Compound  Symmetry  Theory  CBM effective mass [m_e]
Sr4BaTe5  I4/mmm  optB88-vdW  0.37